According to r²SCAN, the (112) surface plane of indium arsenate (space group Cmcm) has a surface energy γ of 0.69 J/m2.
At the r²SCAN level, the (100) surface of Ga9Ge2BiAs6 (space group Imm2) shows a WF of 4.89 eV.
At the r²SCAN level, a neutral Sn vacancy in Ti25Pd27Sn26 (space group R3) shows a total magnetic moment change ΔM upon vacancy formation of 0.51 μB.
At the r²SCAN level, CuSc7Zr8N16 (space group I4/mmm) shows a density of 5.93 g/cm3, an energy above the convex hull of competing phases of 38 meV/atom, a cohesive energy (E_coh) of 6.77 eV atom⁻¹ and an electronic DOS g(EF) of 0.16 per eV per atom.
According to r²SCAN+D4, Hf2C (space group R-3m) has a formation enthalpy of -0.74 eV atom⁻¹.
According to r²SCAN, Yb3AsN (space group Pnma) has a bulk elastic modulus of 74 GPa.
According to r²SCAN+rVV10, SbO(SO4)F (space group P21/c) has an average volume per atom of 11.6 Å³/atom.
At the r²SCAN level, the (10-2) surface of Pt9Al (space group P-1) shows a surface energy γ of 1.61 J/m2.
According to r²SCAN+rVV10, ZnAu3O4 (space group R-3m) has a magnetic moment per atom of 0.00 μB per atom.
At the r²SCAN level, the (001) surface plane of WPt3 (space group C2/m) (slab: large) shows a r²SCAN adsorption energy of H of -0.36 eV, a DFT-r2SCAN OH adsorption energy of 0.85 eV and a r²SCAN adsorption energy difference ΔE_H − ΔE_OH of -1.21 eV.
At the G0W0@r²SCAN (with r²SCAN's spin-orbit coupling added) level, Ba4Ta2O9 (space group P63/m) shows a theoretical lowest direct energy gap at the G0W0 level including spin–orbit interaction of 6.15 eV and a theoretical minimum direct gap minus fundamental gap from G0W0 with spin-orbit coupling of 0.05 eV.
According to r²SCAN, NbIr5Sn2 (space group Cmmm) (no spin) has an average volume per atom of 18.9 Å³/atom.
According to r²SCAN, GaSn2Bi (space group I-42d) has a magnetic moment per atom of 0.00 μB per atom.
According to HSE, HgIn2Se3S (space group R-3m) has a theoretical energy band gap of 0.57 eV.
According to r²SCAN, VReFeSi (space group F-43m) has a formation enthalpy of -0.33 eV atom⁻¹.
According to r²SCANh, Sr7PtSn8O24 (space group P4mm) has a magnetic moment per atom of 0.00 μB per atom.
According to r²SCAN, ScNi4Si (space group Cccm) has a bulk elastic modulus of 184 GPa.
At the HSEsol level, YAuO2 (space group R-3m) shows a magnetic moment per atom of 0.00 μB per atom.
According to G0W0 with spin-orbit coupling, Na2BaHgTe2 (space group P-3m1) has a theoretical energy band gap of 2.09 eV.
At the r²SCAN level, the (001) surface of Ca3Mg21Ti4O32 (space group Cmmm) shows a surface energy γ of 0.85 J/m2.
At the r²SCAN level, Sc3Ga4Al7 (space group P4/mmm) shows a density of 4.10 g/cm3, a cohesive energy (E_coh) of 3.87 eV atom⁻¹ and an electronic DOS g(EF) of 0.354 per eV per atom.
At the HSEsol level, NaMgZnBeScSe5 (space group Pm) shows a magnetic moment per atom of 0.00 μB per atom.
According to r²SCAN, Sc3GeN3 (space group P21/m) has a formation enthalpy of -1.62 eV atom⁻¹.
According to r²SCAN+rVV10, RhTaO4 (space group I41md) has a bulk elastic modulus of 255 GPa.